r2SCAN + harmonic transition-state theory predicts that vacant O site near the boundary between non-crystalline HfO2 and non-crystalline InGaZnO4 (0.0 Å into the amorphous HfO2 from interface 1, total charge +2, reaction: H in the O vacancy + H on a nearby anion → the vacancy + H2) (remark: one path at one site in one model; may include a change elsewhere in the stack; the products have a lower arrangement; only H's modes are counted; no tunnelling; not checked against measurements) has a kinetic isotope effect on the reverse rate, hydrogen over deuterium (at 125 °C) of 2.1 and a kinetic isotope effect on the reverse rate, hydrogen over deuterium (at 400 °C) of 2.0.